First-principles data

* Gd-substituted wurtzite GaN (33.3% cation-site substitution), (0001) film at +3% biaxial strain, one quasi-random Ga32Gd16N48 cell: r2SCAN+rVV10 cell volume per cation 27.66 Å^3, lattice parameter ratio c/a 1.482, ū (cell-averaged internal parameter) 0.4012, σ<sub>in</sub>-plane, mean (+ tensile, − compressive) 6.6 GPa
* rock salt AlN with Y on 50% of the cation sites, stress-free, one quasi-random Al24Y24N48 cell: r2SCAN+rVV10 cell volume per cation 24.56 Å^3
* polar orthorhombic (Pca21) Hf0.5Zr0.5O2 with La on 6.25% of the cation sites and Ta on 6.25% of the cation sites, stress-free, one quasi-random Hf14Zr14La2Ta2O64 cell: r2SCAN+rVV10 cell volume per cation 34.12 Å^3, mean polar shift of the anions from ideal fluorite positions 0.282 Å
* wurtzite-structure AlN containing 8.33 at.% calcium and 8.33 at.% germanium relative to total cations, stress-free, one quasi-random Al40Ca4Ge4N48 cell, lowest unconstrained path found for polarization reversal in 48 formula units: r2SCAN+rVV10 transition-state cell volume normalised by the number of cation sites 22.19 Å^3, saddle-point c/a ratio 1.608, calculated band-gap energy (at the transition state) 2.8 eV